Calculated properties

Within PBEsol, the band of the Si-O stretch of O bonded to Hf and Si (mixed with the Hf-O stretch of O bonded to Hf and Si; one mode per cell) at the reacting site before the step Hf-O-H* + TiCl4 → Hf-O-TiCl3* + HCl (earlier: HfCl4 binds at O-H and loses Cl as HCl, then H2O replaces the grafted group's Cl with OH, releasing HCl (three times)) on Q³ α-cristobalite SiO2(101) surface (4.9 SiOH nm⁻²) (slab model with a cell area of 1.6 nm²) (remark: not checked against measurements) is found to have an out-of-plane IR intensity per cell of 230 km/mol.